| Crystal | Symmetry | System | Functional | Distance from the N atom to its nearest neighbour, Si (charge -1) [Å] | Displacement of the N atom from the lattice site (charge -1) [Å] |
|---|---|---|---|---|---|
| HfSiO4 | I41/amd | N on O's site | HSE06 | 1.64 | 0.05 |